{"formula": "Ag₂HgSiTe₄", "sg": "I4̄2m", "case": "interstitial Zn atom (Znᵢ)", "xc": "a hydrogen-like model (on r2SCAN's band mass)", "remark": "a hydrogen-like estimate", "position of the defect's donor level below E_CBM [eV]": 0.00, "depth ΔE of the deepest defect level from the closer of E_c and E_v [eV]": 0.02}
{"formula": "Y3AlO6", "sg": "Cmc21", "case": "interstitial Se", "xc": "r2SCAN, against HSE06's band edges", "position of the defect's donor level below E_CBM [eV]": 3.84, "acceptor level above the VBM [eV]": 3.70, "depth ΔE of the deepest defect level from the closer of E_c and E_v [eV]": 2.37}
{"formula": "Ca5Ge3O11", "sg": "P-1", "case": "Pb on Ge's site", "xc": "r2SCAN, against HSE06's band edges", "position of the defect's donor level below E_CBM [eV]": 4.40, "acceptor level above the VBM [eV]": 3.15, "depth ΔE of the deepest defect level from the closer of E_c and E_v [eV]": 2.04}
{"formula": "Sn(SCN)F", "sg": "Pnma", "case": "interstitial K atom (Kᵢ)", "xc": "r2SCAN+rVV10, against HSE06's band edges", "position of the defect's donor level below E_CBM [eV]": 0.93, "depth ΔE of the deepest defect level from the closer of E_c and E_v [eV]": 0.93}